{"formula": "MoNb2Se2Te4", "sg": "P3m1", "case": "P substituting for Se (site 2 of 2), with 25% phosphorus", "xc": "OFR2", "density of states N(E) averaged over approximately E_F ± 0.4 eV [states/eV per atom]": 0.602}
{"formula": "B2 NiMn", "sg": "Pm-3m", "case": "Rh substituting for Ni, 1 in 16", "xc": "r2SCAN", "density of states N(E) averaged over approximately E_F ± 0.4 eV [states/eV per atom]": 0.445, "spin polarization around the Fermi energy [%]": -27.98, "total magnetization of the cell [μ_B]": 76.25, "highest spin magnetic moment among all atomic sites [μ_B]": 3.865}
{"formula": "AuNi3La2As4", "sg": "P-4m2", "xc": "r2SCAN", "density of states N(E) averaged over approximately E_F ± 0.4 eV [states/eV per atom]": 0.442}
{"formula": "NiZrSi", "sg": "Pnma", "xc": "AM05", "remark": "doubtful: the average over energy may be far from the value at the Fermi level itself, and can even change the other way", "density of states N(E) averaged over approximately E_F ± 0.4 eV [states/eV per atom]": 0.490}
{"formula": "Co5NiAgCu", "sg": "P2", "case": "neutral Ni vacancy, 32-atom cell", "xc": "r2SCAN+rVV10", "density of states N(E) averaged over approximately E_F ± 0.4 eV [states/eV per atom]": 0.808, "spin polarization around the Fermi energy [%]": -67.13, "total magnetization of the cell [μ_B]": 40.54, "highest spin magnetic moment among all atomic sites [μ_B]": 2.073}
{"formula": "Ga4Bi3Sb", "sg": "P-43m", "xc": "r2SCAN", "density of states N(E) averaged over approximately E_F ± 0.4 eV [states/eV per atom]": 0.071, "mixing energy relative to GaSb and GaBi in the F-43m structure [meV/atom]": 5.188}
{"formula": "Sn3Pt2", "sg": "P63/mmc", "case": "Rh substituting for Sn (6-fold site), with 16.7% rhodium", "xc": "PBEsol", "density of states N(E) averaged over approximately E_F ± 0.4 eV [states/eV per atom]": 0.492}
{"formula": "Mg6YTi", "sg": "P4/mmm", "case": "neutral Y-on-Mg antisite (site 2 of 2), 32-atom cell", "xc": "PBEsol", "density of states N(E) averaged over approximately E_F ± 0.4 eV [states/eV per atom]": 0.853, "spin polarization around the Fermi energy [%]": 2.78, "total magnetization of the cell [μ_B]": 6.631, "highest spin magnetic moment among all atomic sites [μ_B]": 1.167}